DFT results

melt-quenched amorphous InGaZnO4 (quench rate 270 K/ps), O atom (bonded to 1 In, 1 Ga and 2 Zn at 1.95 to 2.25 Å), sample 5, generated by quenching, no defect introduced
functional: r2SCAN with semicore states
remark: such values missed their lab check; a learned potential made the glass
¹⁷O quadrupolar coupling constant C_Q: 1.88 MHz